With HSE06, we obtain for the oxygen vacancy paired with a tin atom occupying a silicon lattice site in alpha-quartz silicon dioxide (charge -1, spin 1/2, about C1 symmetry, nucleus: O with 2 Si at 1.61 to 1.64 Å, 3.66 Å from the atom with the most spin) an atomic p spin population ρp (PAW sphere) of 0.012 electrons.
Calculations on a native oxygen interstitial in monoclinic hafnia (charge -1, spin 1/2, about C1 symmetry, nucleus: O with 2 O at 2.03 to 2.30 Å and 3 Hf at 2.10 to 2.35 Å, part of the defect and with the most spin) with HSE06 (remark: this charge is never the stable one) yield an atomic p spin population ρp (PAW sphere) of 0.517 electrons.
With HSE06, we obtain for an aluminum atom occupying a silicon lattice site in β-silicon nitride (charge 0, spin 1/2, about Cs symmetry, nucleus: N with 3 Si at 1.74 to 1.76 Å, 2.82 Å from the atom with the most spin, mean of 2 alike) an atomic p spin population ρp (PAW sphere) of 0.081 electrons.